First-principles data

crystal & space group & case & method & remark & result \\
\hline
hydroxylated (101) face of α-cristobalite SiO$_2$ with 4.9 OH nm⁻² present as single silanols & - & band of the Si-O stretch of OH bonded to Al and Si (one mode per cell) at the reacting site after the step Al-O-H* + HfCl4 → Al-O-HfCl3* + HCl (earlier: AlMe3 monomer binds at O-H and loses Me as CH4, then H2O replaces the grafted group's Me with OH, releasing CH4 (twice)), 1.6 nm² supercell & r²SCAN+rVV10 & such values missed their lab check in r2SCAN+rVV10; the product may have lower forms & harmonic frequency 847 1/cm; harmonic frequency of the deuterated isotopologue (D replacing H) 815 1/cm \\
orthorhombic HfO$_2$ & Pca2$_1$ & Si-on-Hf substitution complexed with an O self-interstitial, charge -2, at a 3-fold site of O, C1 symmetry, local vibrational mode: the highest of 3 found about its light atoms, mainly a stretch of Si-O & RPBE at r²SCAN's lattice & its lab check passed, but had no case like this & harmonic vibrational frequency 834 1/cm \\
β-Si$_3$N$_4$ & - & Ge-on-Si substitution complexed with a Mg-on-Si substitution, charge -1, Cs symmetry, local vibrational mode: the 2nd highest of 2, mostly of atoms other than the defect's Mg & RPBE at r²SCAN's lattice & - & harmonic vibrational frequency 1189 1/cm \\
otherwise hydrogen-terminated Si(110) surface & - & band of the umbrella of CH3 bonded to Ga (2 modes per cell) at the reacting site after the step Ga(CH3)3(g) → Ga(CH3)2* + CH3* (at two bonded surface atoms (bare Si and bare Si)), 1.3 nm² supercell & rev-vdW-DF2 & the product may have lower forms & intensity-weighted harmonic frequency ΣI_iω_i/ΣI_i 1171 1/cm \\
pristine Mo(110) & - & band of the bend of CH bonded to two C and Mo (the lower in wavenumber of 2 such; one mode per cell) at the reacting site after the step RuCp2 → Ru(C5H5)* + C5H5*, 1.1 nm² supercell & PBEsol & such values missed their lab check in r2SCAN+rVV10; the product may have lower forms & harmonic frequency 634 1/cm \\
amorphous InGaZnO4 with 6.9 OH per nm² & - & band of the antisymmetric Si-Cl stretch of Cl bonded to Si (3 modes per cell) at the reacting site after the step O-H* + Si2Cl6 → O-Si(SiCl3)Cl2* + HCl (SiCl3 = trichlorosilyl), 1.2 nm² cell & PBEsol & such values missed their lab check in r2SCAN+rVV10; one small patch, and a learned potential made the glass; the product may have lower forms & intensity-weighted harmonic frequency ΣI_iω_i/ΣI_i 552 1/cm \\
theta-Al$_2$O$_3$ & - & Ga-on-Al substitution complexed with an interstitial H atom, charge -1, C1 symmetry, local vibrational mode: the highest of 3, an asymmetric Al-H-Al stretch & PBEsol at r²SCAN's lattice & - & harmonic vibrational frequency 1985 1/cm \\